[r2SCAN meta-GGA] Fe8CoRuRh6 (Pm-3m, no. 221): volume = 13 Å³/atom
[r2SCAN meta-GGA] BaSrZrO4 (C2/m, no. 12): volume = 16 Å³/atom
[r²SCAN+U+rVV10] NiW2O7 (Pnna, no. 52): volume = 11 Å³/atom
[r²SCAN+rVV10] Sn2Sb2Te5 (P-3m1): volume = 32 Å³/atom
[r2SCAN meta-GGA] LaTa5N4 (C2/m, no. 12): volume = 14 Å³/atom
[r2SCAN meta-GGA] K2BaSrO3 (R3m, no. 160), no spin: volume = 20 Å³/atom
[r²SCAN+rVV10] Na6Cd2O2(O2)3 (P3m1, no. 156): volume = 13 Å³/atom
[r2SCAN meta-GGA] ScMoO2 (P-3, no. 147): volume = 12 Å³/atom
[r2SCAN meta-GGA] BaSnSb2S6 (C2/c, no. 15): volume = 28 Å³/atom
[HSE06 hybrid DFT] Cd3IrO6 (R-3): volume = 13 Å³/atom
[r2SCAN meta-GGA] BaHfAl (Pmmm, no. 47): volume = 35 Å³/atom
[r²SCAN+rVV10] YCF7 (P2_1, no. 4): volume = 13 Å³/atom
[r2SCAN meta-GGA] Hf2VAu (Pmma): volume = 19 Å³/atom
[r²SCAN+U] CoMn2O5 (Cc, no. 9): volume = 10 Å³/atom
[r2SCAN meta-GGA] Mg2Os2O7 (I4_122, no. 98): volume = 11 Å³/atom
[r²SCANh] LiBH4 (Pnma): volume = 9 Å³/atom